First-principles data

With HSE06, we obtain for Tc_{Al} in aluminum nitride (charge -1, spin 5/2, about C3v symmetry, nucleus: N with 4 Al at 1.89 to 1.90 Å, 3.16 Å from the atom with the most spin) a nitrogen-14 hyperfine interaction tensor eigenvalue closest to zero of 1.94 MHz, a principal component of A(¹⁴N) with the second-largest magnitude of 1.94 MHz, a largest-magnitude principal value of the ¹⁴N hyperfine tensor of 3.01 MHz and a core polarisation term of the ¹⁴N isotropic HFCC of -0.19 MHz. Calculations on a free-standing (011) film of 8 cation layers cut from polar orthorhombic (Pca21) ZrO2 (polar axis c, at -1.5% biaxial strain, with 1 × (OH⁻ added on the positive face and H⁺ added on the negative face) per 37 Å² cell) with r²SCAN+rVV10 (remark: not checked against measurements; the bare film is only metastable; sensitive to the arrangement of H) yield a Δ(E_vac − E_VBM) relative to the bare film (bulk VBM, mean of the two faces) of 0.20 eV. Calculations on the reactant complex (RC) of the oxidative addition Mo(C6H6)(CO)2(g) + CH3CH2I(g) → Mo(C2H5)(C6H6)I(CO)2(g) (spin multiplicity 1) with PW6B95-D3(BJ)//ωB97X-D3(BJ) (remark: not checked against measurements) yield a H − H(separated reactants) at 298 K of -107.2 kJ/mol. Calculations on gas-phase SnH3[N(Si(CH3)3)2] → SnH3 + N(Si(CH3)3)2 (hmds: bis(trimethylsilyl)amido) with B2GP-PLYP-D3(BJ)//ωB97X-D3(BJ) (remark: not checked against measurements) yield a 0 K bond dissociation energy of 3.57 eV. With r²SCAN on r²SCAN+rVV10 geometries, we obtain for an unsupported (0001) nanosheet of 10 cation layers taken from the wurtzite polymorph of GaN (P6_3mc) ((2×2) surface cell, 1 N³⁻ per 35 Å² transferred from the negative to the positive polar face) (remark: not checked against measurements; unsure, as the film's gap is nearly or fully closed in r2SCAN+rVV10) a γ_surf (mean of both faces) of 2.81 J m-2, an energy above the bulk wurtzite phase (P63mc) of 308.0 meV per cation, an E(film with charges on its faces) − E(bare film), per charge pair of -2.400 eV and a vacuum level on the side the polarization points toward minus that on the opposite side of -1.10 eV. With r²SCAN+rVV10, we obtain for Hf(NEtMe)4 adsorbed on bare bixbyite Y2O3(111) (adsorbed without dissociation, 0.52/nm²) (remark: not checked against measurements) an E_slab+ads − E_slab − E_ads,free of -3.28 eV. With r2SCAN, we obtain for interstitial O near the interface of amorphous Al2O3 on amorphous In3GaZn2O8 (2.2 Å into the amorphous Al2O3 from interface 1, bonded to 1 Al + 1 In + 1 O at charge +2, bonded to 2 Al + 1 In at charge -2) (remark: one site in one model; one charge is only metastable; the defect moves or rebonds away from this site; not converged with the cell's size; its depth differs with its charge; the same calculation in HSE06 missed its lab check) an Et − Ev (-1/-2), a-In3GaZn2O8 of 1.31 eV. With binary-encounter-Bethe (BEB) theory on G0W0 levels//ωB97X-D3(BJ), we obtain for gaseous LaCl3(AsH3) (name: (arsine)trichlorolanthanum) (remark: not checked against measurements) a Maxwell-averaged electron ionisation rate coefficient ⟨σv⟩ at Te = 2 eV of 5.8e-16 m³/s, a Maxwell-averaged electron ionisation rate coefficient ⟨σv⟩ at Te = 3 eV of 5.2e-15 m³/s, a Maxwell-averaged electron ionisation rate coefficient ⟨σv⟩ at Te = 5 eV of 3.4e-14 m³/s and a Maxwell-averaged electron ionisation rate coefficient ⟨σv⟩ at Te = 10 eV of 1.7e-13 m³/s. With r²SCAN+rVV10, we obtain for the ligand transfer F* + SiBr(CH3)3 → Br* + SiF(CH3)3, which hands Br to a top La atom (originally bonded to 9 F) on (0001) LaF3 surface (A = 1.33 nm² per surface cell) a ΔE_ZPE for the barrier measured from the adsorbed state of 0.02 eV, a change in zero-point energy from the separated reactants to the transition state of 0.05 eV, a ΔZPE of adsorption before reaction of 0.03 eV and a ZPE correction to the reaction energy (separated reactants → separated products) of 0.01 eV. With r²SCAN+rVV10 on rev-vdW-DF2 geometries, we obtain for an ordered monolayer of the carboxylic acid C12H22O2 (R-COOH → RCOO* + ½ H2, R = undec-10-enyl) on bare Co(0001) surface (surface density 5.44 molecules per nm², 2 in each cell) (remark: this kind of calculation missed its lab check; such changes were mostly too negative) a Φ_coated − Φ_uncoated of -1.23 eV. Calculations on Sn diffusing by the vacancy mechanism in diniobium nitride (space group P-31m, trigonal) (on the Nb sublattice, in a pair with one Nb vacancy) with optB86b-vdW on r²SCAN geometries (remark: the same calculation in r2SCAN missed its lab check) yield an activation energy of diffusion at a fixed vacancy concentration of 2.80 eV. With HSE06 on r²SCAN geometries, we obtain for an In atom (bonded to 6 O at 2.06 to 2.30 Å) (the lower in coupling of 2 such) in a-In-Ga-O (cation ratio In:Ga = 2:1) (no defects, quench #7) (remark: such values missed their lab check, which had only other elements; a learned potential made the glass) a C_Q (e²qQ/h) of ¹¹⁵In of -245 MHz. With ωB97M-V//ωB97X-D3(BJ), we obtain for the gas-phase dissociative electron attachment e⁻ + Se(tBu)2 → Se(tBu)⁻ + tBu (remark: not checked against measurements) a thermochemical threshold Eth(0 K) of 0.48 eV. With HISS, we obtain for a substitutional vanadium impurity at the Si site in sinoite (disilicon dinitride oxide) (spin magnetic moments of 1 and 2 μB in charge states 0 and -1, respectively) an offset ΔQ of the potential energy curve minima for charge states 0 and -1 of 1.49 amu^½ Å and a maximum ionic displacement between the 0 and -1 charge states of 0.18 Å. Calculations on an In atom (bonded to 6 O; 3.62 Å from the defect) at an O vacancy (charge +2; the missing O was bonded to 1 In and 2 Ga; nearest metals In at 2.4 Å, Ga at 2.5 Å, Ga at 2.6 Å, Ga at 2.8 Å and Ga at 3.2 Å) in a-In-Ga-O (cation ratio In:Ga = 1:2) with r2SCAN (remark: such values missed their lab check, which had only other elements; a learned potential made the glass; includes a lasting rearrangement of the glass) yield a C_Q (e²qQ/h) of ¹¹⁵In of 227 MHz and an electric field gradient asymmetry parameter of 0.07. With PBEsol ΔSCF on r²SCAN+rVV10 geometries, we obtain for a C atom (bonded to 3 F and C) of intact adsorbed CF3COOH on bare Ge(100), with buckled dimers (p(2×2)) (coverage 0.78 per nm²) (remark: not checked against measurements; less sure, as electrons probably drifted into a level that the hole pulls down) a C 1s core-level shift with respect to C bound to 3 F and another C in gaseous CF3COOH of -2.91 eV. With HSE06, we obtain for the N_{O}–B_{Si} complex in hafnium orthosilicate (space group I4_1/amd, tetragonal) (defect charge +3, electron spin 1/2, point symmetry ~C1) a total spin population on the B atoms of 0.00 electrons, a total spin population on the Hf atoms of 0.03 electrons, a total spin population on the N atoms of 0.71 electrons, a total spin population on the O atoms of 0.26 electrons and a total spin population on the Si atoms of 0.00 electrons. With r2SCAN, we obtain for a Zn atom (bonded to 4 O; 2.42 Å from the defect) at interstitial H (charge +1; as a hydroxyl; nearest metals Ga at 2.3 Å, Zn at 2.4 Å, Zn at 2.5 Å, Zn at 2.7 Å and Ga at 2.9 Å) in a-InGaZnO (In:Ga:Zn = 1:3:2) (remark: not checked against measurements; a learned potential made the glass; includes a lasting rearrangement of the glass; without the cell's charged background, about 0.2 eV higher per unit of positive charge; with the core hole its sign may differ) an initial-state Zn 1s core-level binding energy shift relative to the Zn average in the defect-free film of 0.55 eV and an initial-state contribution to the Zn 1s binding energy shift, referenced to the same atom with no defect present of 0.36 eV. Calculations on a layer of atomic F on the Mo/Si-terminated tetragonal MoSi2(110) surface (F areal density 9.3 atoms nm⁻²) with RPBE on rescaled rev-vdW-DF2 geometries (remark: the same calculation in rev-vdW-DF2 missed its lab check on pure metals; metastable, as a structure with a displaced host atom lies lower) yield an average adsorption energy per F atom relative to HF(g) − ½ H2(g), negative if exothermic of -0.54 eV. With ωB97X-D3(BJ), we obtain for the gas-phase protolysis Cu(dmap)2 + (CH3)2NNH2 → Cu(CH3N(CH3)NH)(dmap) + Hdmap (Hdmap: 1-dimethylamino-2-propanol, dmap: 1-dimethylamino-2-propoxide) a Cu–N internuclear separation for the new bond in the first-listed product of 1.91 Å, a Mayer bond index for the Cu-N bond formed in the first product of 1.15, a Hirshfeld charge of Cu in the first product of 0.49 e, a H–O internuclear separation for the new bond in the second-listed product of 0.97 Å and a Mayer bond order between the newly bonded H and O atoms in the second product of 0.96. With HSE06, we obtain for the Y_{Hf}–Si_{Hf} complex in o-hafnia (space group Pca2_1, orthorhombic) (charge 0, spin 1/2, about C1 symmetry, nucleus: Y with 8 O at 2.21 to 2.81 Å, part of the defect, 4.44 Å from the atom with the most spin) (remark: a lower, rearranged state exists; the electron may be partly the host's own; the isotropic part lacks core polarization) a ⁸⁹Y hyperfine A-tensor eigenvalue of smallest magnitude of 0.08 MHz, a ⁸⁹Y HFC principal value (middle in magnitude) of 0.11 MHz and a largest-magnitude principal component of A(⁸⁹Y) of 0.18 MHz. With harmonic transition-state theory on optB88-vdW//rev-vdW-DF2, we obtain for the reaction Ir(MeCp)(chd)* + O* → Ir(chd)* + cyclo[C(CH3)(O)CHCHCHCH]* on Ir(111) precovered with 7.4 O per nm² (1.61 nm² cell, chd: 1,3-cyclohexadiene) (remark: the same calculation in rev-vdW-DF2 missed its lab check on clean surfaces' barriers; an adsorbed state may be short-lived; the path may rise further; only an estimate, as no saddle converged; may be too fast, as any rise to the separated fragments isn't counted) a log10(kf/s⁻¹) at 200 °C, per site at unit coverages of -6.0, a log10(kf/s⁻¹) at 300 °C, per site at unit coverages of -2.5 and a log10(kf/s⁻¹) at 400 °C, per site at unit coverages of -0.1. With optB86b-vdW on r²SCAN geometries, we obtain for Sc_{Al} in copper dialuminide (space group I4/mcm, tetragonal) (remark: not checked against measurements) a solution energy of Sc relative to bulk Sc and bulk Al of -0.77 eV. With HSE06, we obtain for In interstitial near the interface of noncrystalline SiO2 on noncrystalline InGaZnO4 (model 2) (0.6 Å into the amorphous SiO2 from interface 1, bonded to 6 O at charge +3, bonded to 6 O at charge +1, Fermi level at the VBM of amorphous InGaZnO4, against tetragonal In) (remark: one site in one model; includes a wider rearrangement of the stack; not converged with the cell's size; a hybrid's energy for a metal is a doubtful reference; not checked against measurements) a formation energy, charge state +3 of -7.01 eV. Calculations on P42/nmc-phase Hf0.75Zr0.25O2 whose cation sites are 3.12% Ba and whose O sites are 1.56% vacant, the vacancies compensating the dopant (stress-free, Hf23Zr8BaO63 SQS supercell, one configuration) with r2SCAN (remark: the same calculation in r2SCAN+rVV10 missed its lab check; the tetragonal cell is distorted, and is tetragonal only on average) yield an energy difference from the polar Pca2_1 phase, E − E(Pca2_1) of 50.7 meV per formula unit. With ωB97X-D3(BJ), we obtain for the transition state of the gas-phase ligand exchange Ir(EtCp)(CO)2 + AlH3 → IrH(CO)2 + AlH2(EtCp) (step 1 of 2 on the singlet surface) an Al-C internuclear distance for the bond formed in going from reactants to products of 2.34 Å and an Al-C Mayer bond order (bond formed by the reaction) of 0.43. With r2SCAN, we obtain for Te on As's site next to a vacancy of As in CuAu-I ordered InGaAs2 (space group P-4m2) (In and Ga in alternate (001) planes (the real alloy is mostly random), charge 0) (remark: such values missed their lab check, which had only other elements; one k-point can split like atoms by about 0.3 eV) an In 3d binding energy shift relative to defect-free bulk in the initial-state approximation (single atom 4.6 Å from the defect centre) of -0.19 eV, an In 3d binding energy shift relative to defect-free bulk in the initial-state approximation (single atom 4.7 Å from the defect centre) of 0.18 eV and a Ga 2p binding energy shift relative to defect-free bulk in the initial-state approximation (single atom 4.7 Å from the defect centre) of 0.11 eV. With HSE06 ΔSCF on r²SCAN+rVV10 geometries, we obtain for a surface Si atom (bonded to Cl and Ge, and to 2 O of the adsorbate; 1.4 Å below the adsorbate-free surface's top heavy atom) beside reacted O2 (split into 2 × O (on Si)) on Si0.5Ge0.5(100)-(2×1):Cl with one Cl per dimer atom (at a coverage of 0.82/nm²) (remark: one random arrangement of the alloy; other products may be lower) a Si 2p3/2 binding energy (referenced to the vacuum level of the adsorbate-free surface, calibrated to one measured line) of 107.67 eV and a XPS chemical shift of Si 2p3/2 from the substrate component of 2.23 eV. With HISS, we obtain for the H_{i}–S_{O} complex in alpha-quartz silicon dioxide (N↑ − N↓ equivalent to 1 μB at q = 0 and 0 μB at q = -1, higher-lying local minimum at q = 0) (remark: one charge is never the lowest (negative U); such values missed their lab check) a vertical transition energy for radiative electron capture, initial charge state 0 of 2.78 eV, a vertical absorption energy for exciting an electron from the defect at charge -1 to the conduction band of 5.59 eV, a vertical transition energy for radiative hole capture, initial charge state -1 of 3.38 eV and a vertical optical ionization energy, hole to the valence band, initial charge state 0 of 6.19 eV. With HSE06, we obtain for W_{i} in tausonite (STO) (remark: a lower state may be missing; spin-orbit coupling matters here, and is left out; less sure for a partly filled d or f shell; a charge may not be stable; the host's gap is unsure; this method missed its lab check) a (4+/5+) defect level above the top of the valence band of 2.80 eV, a (4+/5+) defect level below the bottom of the conduction band of 0.53 eV, a (3+/4+) defect level above the top of the valence band of 3.03 eV and a (3+/4+) defect level below the bottom of the conduction band of 0.30 eV. Calculations on an O atom (bonded to 2 Ga and 1 Zn; 3.99 Å from the defect) at interstitial H (charge -1; as H on metal; nearest metals Ga at 1.5 Å, Zn at 2.1 Å, Ga at 2.7 Å, Zn at 2.9 Å and Ga at 3.1 Å) in a-Ga-Zn-O (cation ratio Ga:Zn = 1:1) with LAK on r²SCAN geometries (remark: such values missed their lab check; a learned potential made the glass; usually not the lowest form at this charge) yield a ¹⁷O quadrupolar coupling constant C_Q of 5.26 MHz. With PBEsol on HSE06 geometries, we obtain for Mn_{Al} in α-aluminum oxide (charge +1, spin 3/2, about C3 symmetry, nucleus: Mn with 6 O at 1.87 to 1.92 Å, part of the defect and with the most spin) (remark: not checked against measurements) a CQ(⁵⁵Mn) of 1.61 MHz.